Computed values

| formula | case | functional | remark | result |
|---|---|---|---|---|
| non-crystalline In–Ga–Zn oxide with [In]:[Ga]:[Zn] = 3:1:2 | O atom (bonded to 1 In and 2 Ga; to 1 In and 3 Ga without the defect; 1.79 Å from the defect) at an O vacancy (charge +2; the missing O was bonded to 2 In and 1 Ga; nearest metals Ga at 2.4 Å, In at 2.6 Å, Ga at 3.2 Å, In at 3.3 Å and Zn at 3.4 Å) | r2SCAN | not checked against measurements; a learned potential made the glass; without the cell's charged background, about 0.2 eV higher per unit of positive charge; with the core hole its sign may differ | initial-state O 1s core-level shift (CLS) from the mean O binding energy in the defect-free film -0.02 eV; initial-state O 1s core-level binding energy shift relative to the same atom in the defect-free structure 0.32 eV |
| underdense amorphous InGaZnO₄ of density 5.53 g/cm³ | Zn atom (bonded to 4 O; 2.96 Å from the defect) at interstitial H (charge +1; as a hydroxyl; nearest metals Zn at 2.5 Å, Ga at 2.7 Å, In at 2.8 Å, Zn at 2.9 Å and Zn at 3.0 Å) | r2SCAN | not checked against measurements; a learned potential made the glass; without the cell's charged background, about 0.2 eV higher per unit of positive charge; with the core hole its sign may differ | initial-state Zn 1s core-level shift (CLS) from the mean Zn binding energy in the defect-free film 0.27 eV; initial-state Zn 1s core-level binding energy shift relative to the same atom in the defect-free structure 0.01 eV |